Simulation summary

Calculations on the (20-21) surface of Hf2BP (P6_3/mmc) with DFT-r2SCAN yield a surface energy of 2.10 J/m². With DFT-r2SCAN, we obtain for the (0001) surface of Sc4MoSnB8Sb (P3m1) a surface energy of 0.32 J/m². Calculations on the (001) surface of Zr3NbMoMnGe3 (Immm) with DFT-r2SCAN yield a surface energy of 1.67 J/m². Calculations on the (11-20) surface of Mg3Co (P6_3cm) with DFT-r2SCAN (remark: perhaps lowered by a distortion) yield a surface energy of 0.99 J/m². Calculations on the (100) surface of SnGe15Si8 (P-42m) with DFT-r2SCAN (remark: may be polar) yield a surface energy of 1.33 J/m². Calculations on the (011) surface of LiCrF6 (P-1) with r²SCAN+U+rVV10 yield a surface energy of 0.18 J/m². Calculations on the (11-20) surface of Te2Se (P6_3mc) with r²SCAN+rVV10 yield a surface energy of 0.29 J/m². With r²SCAN+rVV10, we obtain for the (131) surface of Rb7SrCe3GdS12 (P2) (remark: may be polar) a surface energy of 0.48 J/m². Calculations on the (120) surface of Hf2Pt2SnGe (Pmn2_1) with r²SCAN+rVV10 yield a surface energy of 1.63 J/m². Calculations on the (01-12) surface of MnRu15ZnGe15 (R3) with DFT-r2SCAN yield a surface energy of 1.90 J/m². Calculations on the (001) surface of Zr4BN (Imma) with DFT-r2SCAN yield a surface energy of 1.81 J/m². Calculations on the (210) surface of PaCo2Ga (Fm-3m) with DFT-r2SCAN (remark: perhaps lowered by a distortion) yield a surface energy of 1.38 J/m².